Calculated properties

formula, system, theory, remark, "average back-bond ICOHP to Al before surface modification (bonds that stay intact, surface Al that receives 1 added Br) [eV]", "back-bond strength as mean ICOHP after modification, intact Al–Al bonds of surface Al bonded to 1 added Br [eV]"
initially unpassivated aluminum (111) surface with bromine adsorbed to an areal density of 7.3 atoms/nm², surface unit cell of 0.83 nm², r²SCAN+rVV10, "a rebuilt layer, which a real surface needn't reach; from a provisional projection", -1.95, -1.91